First-principles data

* rhombohedral BiO<sub>3</sub>Y(11-23) slab [R3c, rhombohedral]: r²SCAN (remark: perhaps lowered by a distortion) surface energy 0.9 J/m2
* Hf3Ni3As4 [I-43d]: r²SCAN+rVV10 density 10.72 g/cm³, energy above competing phases -17 meV/atom, cohesive energy 5.58 eV/atom
* hexagonal C<sub>13</sub>Ti<sub>3</sub>W<sub>10</sub>(10-10) slab [P-6, hexagonal]: r²SCAN surface energy 2.9 J/m2
* tetragonal AlS<sub>2</sub>Tl [I4/mcm, tetragonal]: r²SCAN volume 24 Å³/atom
* monoclinic Pt<sub>15</sub>S<sub>16</sub>Tc [C2/m, monoclinic]: HSE calculated band gap 0.7 eV
* layered CoLiO2 [R-3m], (10-17)-oriented surface, no spin: r²SCAN surface energy 1.5 J/m2
* LuPaO4 [R-3m]: HSE calculated least direct gap 5.00 eV, density 10.32 g/cm³
* Be2Al5Si2As9 [C2221]: HSE volume 21 Å³/atom
* cobalt blue (Al<sub>2</sub>CoO<sub>4</sub>): HSE06, on the structure from r²SCAN+U+rVV10, of the electrons alone, at long wavelengths refractive index 1.815, birefringence 0.000; vs experimental value: refractive index = 1.74 (298 K, blue light)
* FeGe2 [I4/mcm]: r²SCAN energy of formation 0.1 eV/atom
* orthorhombic CoNi<sub>4</sub>Sb<sub>4</sub>Te [Cmcm, orthorhombic]: r²SCAN density 8.66 g/cm³, energy above competing phases 36 meV/atom, cohesive energy 3.78 eV/atom, states at Fermi level 0.48 per eV per atom
* Ni5Ta3O12 [R-3]: r²SCAN bulk modulus 176 GPa
* rhombohedral In<sub>3</sub>Pd<sub>4</sub>Sn [R3, rhombohedral]: GGA-PBEsol net moment 0.0 μB/atom
* monoclinic GeO<sub>6</sub>Si<sub>2</sub> [C2/c, monoclinic]: HSE calculated least direct gap 6.82 eV, calculated band gap with spin-orbit coupling 6.63 eV
* tetragonal N<sub>4</sub>NbTi<sub>3</sub> [I4/mmm, tetragonal]: r²SCAN volume 10 Å³/atom
* orthorhombic Au<sub>2</sub>Cd [Cmcm, orthorhombic]: r²SCAN shear modulus 21 GPa, Young's modulus 60 GPa
* Ni2GaSi3 [R3m], (0001) surface, slab: large: RPBE adsorption energy of H by RPBE -0.14 eV, adsorption energy of CO by RPBE -0.42 eV, adsorption energy of H less that of CO by RPBE 0.28 eV
* monoclinic Cu<sub>2</sub>La<sub>4</sub>Te<sub>3</sub>(1 1 3) slab [C2/m, monoclinic]: GGA-PBEsol surface energy 0.7 J/m2
* hexagonal B<sub>6</sub>Hf<sub>2</sub>Y(21-31) slab [P6/mmm, hexagonal]: r²SCAN surface energy 2.8 J/m2
* tetragonal BaGe<sub>2</sub>Tc<sub>8</sub>Ti<sub>10</sub> [P4/nmm, tetragonal]: r²SCAN energy of formation -0.6 eV/atom
* orthorhombic AlCu<sub>9</sub> [Pbcm, orthorhombic]: GGA-PBEsol volume 12 Å³/atom
* Ni3Ga2Ge [P-6m2]: r²SCAN volume 14 Å³/atom
* K7Sc2In7O16 [R3m]: r²SCAN bulk modulus 85 GPa
* Sr27O26 [Fm-3m]: HSE calculated band gap 1.1 eV